Compound & Space group & Method & Result \\
\hline
K2AuAs & Cmcm & r²SCAN, of the electrons alone & n 2.528 \\
KCaRhH6 & F-43m & DFT (r2SCAN) & mass density 2.95 g/cm³; decomposition energy ΔEd (compound minus competing phases) -10 meV/atom; crystal binding energy relative to isolated atoms 3.02 eV atom⁻¹ \\
tetragonal Ba2Ca2Bi2O & I4/mmm & r²SCAN+rVV10 & magnetic moment 0.0 μB/atom \\
orthorhombic Pt3V2S8 & Pbam & DFT (r2SCAN) & enthalpy of formation -0.7 eV atom⁻¹ \\
orthorhombic CuAuTe & Cmcm & r²SCAN+rVV10 & magnetic moment 0.0 μB/atom \\
SrPdAl2 & Cmcm & DFT (r2SCAN) & cell volume per atom 23 Å³ per atom \\
Ni3Pb2Se2 shandite & - & DFT (r2SCAN) & mass density 9.39 g/cm³; decomposition energy ΔEd (compound minus competing phases) 115 meV/atom; crystal binding energy relative to isolated atoms 3.79 eV atom⁻¹; D(EF) 0.48 per eV per atom \\
hexagonal Zr5Ga3H & P63/mcm & DFT (r2SCAN) & cell volume per atom 18 Å³ per atom \\